Computed values

tetragonal Cu2CdZrSe4 (space group I-42m) | DFT (PBE) (remark: doubtful: it includes the strain energy of another functional's geometry) | E_form -0.6 eV/atom
In2GaAlP4 (space group P3m1) | PBE+D3(BJ) | theoretical bandgap energy 0.7 eV [experiment: Al0.25Ga0.25In0.5P (alloy, F-43m): band gap = 2.25 eV (disordered alloy, at direct-indirect crossover composition)]
rhombohedral BiSb (space group R3m) | vdW-DF-C09 (remark: without LO-TO splitting) | highest phonon wavenumber at q = 0 (without LO–TO splitting) 121 1/cm
AgFeHf2O6 (space group R3) | r2SCAN+rVV10 (remark: doubtful: it includes the strain energy of another functional's geometry) | E_form -2.6 eV/atom